According to r2SCAN meta-GGA, a pair made of a carbon substitutional on silicon and a carbon substitutional on nitrogen in beta-Si$_3$N$_4$ (charge -1, on the N site with 3 Si at 1.73 to 1.74 Å) (remark: such values missed their lab check) has an initial-state N 1s core-level binding-energy shift relative to the perfect crystal, averaged over 2 atoms 1.9 Å from the defect center of 0.40 eV, a N 1s XPS binding energy shift from the pristine host (initial-state approximation, one atom 2.6 Å away from the defect center) of -2.91 eV, an initial-state N 1s core-level binding-energy shift relative to the perfect crystal, averaged over 2 atoms 3.1 Å from the defect center of -0.54 eV, an initial-state N 1s core-level binding-energy shift relative to the perfect crystal, averaged over 2 atoms 3.3 Å from the defect center of -0.49 eV, a N 1s XPS binding energy shift from the pristine host (initial-state approximation, one atom 3.5 Å away from the defect center) of -0.46 eV and a N 1s XPS binding energy shift from the pristine host (initial-state approximation, one atom 4.1 Å away from the defect center) of -0.75 eV.
According to r2SCAN meta-GGA, interstitial O in wurtzite AlN [P63mc] (charge 0) (remark: such values missed their lab check) has a N 1s XPS binding energy shift from the pristine host (initial-state approximation, one atom 4.3 Å away from the defect center) of 0.35 eV.